HSE06 on r2SCAN geometries run on amorphous InGaZnO4 (a-InGaZnO4), Zn atom (bonded to 4 O; 3.39 Å from the defect) at an O vacancy (charge 0; the missing O was bonded to 2 Ga and 1 Zn; nearest metals Ga at 1.3 Å, Zn at 1.9 Å, Ga at 2.5 Å, Ga at 3.1 Å and Zn at 3.4 Å) (remark: such values missed their lab check; a learned potential made the glass) finished: ⁶⁷Zn quadrupolar coupling constant C_Q = -18.2 MHz